Computed values

Formula & Space group & System & Method & Remark & Result \\
\hline
MoBiO$_4$ & Pnc2, #30 & (010) surface, 8.1 Å film & PBEsol+DMFT & - & largest local d moment surviving at long times in the paramagnet 2.709 Bohr magnetons; largest equal-time local magnetic moment of any d shell 2.896 Bohr magnetons \\
YNi$_4$As$_2$ & P4$_2$/mnm, #136 & neutral Ni-on-As antisite defect, 28-atom cell, from the pure elements & HSE06 hybrid DFT & doubtful: it includes the strain energy of another functional's geometry & E$_f$ 2.6 eV \\
Sc$_2$Zr$_2$O$_7$ & C2/m, #12 & - & SevenNet-0 (machine-learned potential) & - & heat of formation -3.3 eV atom⁻¹ \\
MgPt2Al & P4/mmm & (110) surface, 8.2 Å film & r2SCAN+SOC & - & work function Φ 4.5 eV \\
BiInMn$_2$O$_6$ & R3, #146 & As substituting for Bi, 1 in 4 & vdW-DF-C09 & - & net spin magnetisation per cell 32 Bohr magnetons; maximum spin magnetic moment on a single atom 4.025 Bohr magnetons \\
ordered Cs$_{0.8}$K$_{0.2}$Au & P4/mmm, #123 & (110) surface, 8.8 Å film & r2SCAN meta-GGA & - & mean nearest-neighbor separation 3.514 Å; slab thickness between the outermost nuclei 6.084 Å; separation of the closest pair of atoms 3.037 Å \\
Ca$_4$CdAg$_3$ & Im$\bar{3}$m, #229 & - & HSE06 hybrid DFT & - & theoretical energy band gap 0.0 eV \\
RhCoCu2Al6 & P3m1 & (11-20) surface plane, 4.1-Å-thick slab & HSE03 & - & work function Φ 4.5 eV \\
HfNb2Se6 & C2/m & sheet, 1 layer & r2SCAN+D3(BJ) & - & work function Φ 5.3 eV \\
CuFeBr$_2$I$_2$ & C2, #5 & neutral missing I atom, 30-atom cell & HSE06 hybrid DFT & not the ground state & theoretical largest spacing between adjacent energy levels near the Fermi level 1.166 eV; theoretical E$_{gap}$ (HOMO-LUMO) 1.166 eV; net spin magnetisation per cell 24 Bohr magnetons; maximum spin magnetic moment on a single atom 3.904 Bohr magnetons \\
CdZn$_4$SeTe$_4$ & Cm, #8 & Ag substituting for Cd, 1 in 5 & DFT-LDA & doubtful: it includes the strain energy of another functional's geometry & energy of substitution 1.2 eV \\
Ga2AlAsTe3 & Cm & (010) surface, 8.2 Å film & r2SCAN meta-GGA & - & E$_{surf}$ 0.4 J m-2 \\
La8As4PSe3 & R-3m & neutral As vacancy (site 1 of 2), 32-atom cell & r2SCAN meta-GGA & - & DOS within ~0.4 eV of E$_F$ 0.461 states/eV per atom \\
Ni$_3$AgSn$_2$Bi & Cm, #8 & (010) surface, 4.2 Å film & DFT (PBEsol) & - & DOS within ~0.2 eV of E$_F$ 0.897 states/eV per atom \\
protactinium tetrachloride & I4$_1$/amd, #141 & (110) surface, 11.7 Å film & DFT (PBEsol) & doubtful & theoretical energy band gap 0.0 eV \\
VNiGa & P$\bar{6}$m2, #187 & Al substituting for Ga, 1 in 12 & r2SCAN meta-GGA & doubtful: the cells may be in different spin or electronic states, so their differences needn't come from the stated change & DOS within ~0.4 eV of E$_F$ 0.772 states/eV per atom; net spin magnetisation per cell 9.613 Bohr magnetons \\
In$_2$GaTe$_3$ & C2/m, #12 & (100) surface, 12.8 Å film & DFT (PBEsol) & - & work function Φ 4.4 eV \\
TiNbC & R3m, #160 & P substituting for C (site 2 of 2), 1 in 8 & rev-vdW-DF2 & - & DOS within ~0.4 eV of E$_F$ 0.655 states/eV per atom \\
Rb$_2$Cu$_2$HfTe$_4$ & C2/m, #12 & (110) surface, 11.9 Å film & DFT (PBEsol) & - & E$_{surf}$ 0.3 J m-2 \\
RuRh2Co2Al5 & Cm & (010) surface, 8.2 Å film & optB86b-vdW & - & work function Φ 5.0 eV \\
MnIn$_2$SnO$_6$ & R$\bar{3}$, #148 & neutral interstitial Cu atom, 30-atom cell & DFT (PBEsol) & not the ground state & DOS within ~0.4 eV of E$_F$ 0.085 states/eV per atom; spin polarization ratio near the Fermi energy 10.39 %; net spin magnetisation per cell 14.87 Bohr magnetons; maximum spin magnetic moment on a single atom 4.248 Bohr magnetons \\
Y$_2$PdCu$_3$Ga$_4$ & P$\bar{4}$m2, #115 & neutral missing Ga atom (site 3 of 3), 30-atom cell, from the pure elements & MACE-MPA-0 (machine-learned potential) & - & E$_f$ 1.8 eV \\
MgCdTeSe & Cc, #9 & - & PBEsol+D3(BJ) & - & hole conductivity effective mass (directional harmonic mean) 0.303 m0 \\
Sc$_2$S$_2$Te & Immm, #71 & (010) surface, 10.1 Å film & DFT (PBEsol) & - & valence band maximum below the vacuum level 5.5 eV \\